First-principles data

formula & system & method & remark & ΔE$_{FS}$, interstitial solute from bulk Ru to the cleaved surface, solute not relocated after cleavage (negative if bound) [eV] \\
\hline
O at the [1$\bar{1}$00](11$\bar{2}$2) STGB in hcp Ru (tilt axis [1$\bar{1}$00], boundary plane (11$\bar{2}$2)) & one solute atom per 0.95 nm² & r²SCAN & not checked against measurements; the host has moments that may be an artifact & -4.25 \\